First-principles data

At the LAK level, TiCrNiAl (space group No. 216) (uniaxial strain ε = +1.2% along [001]) shows a theoretical band gap of 0.31 eV.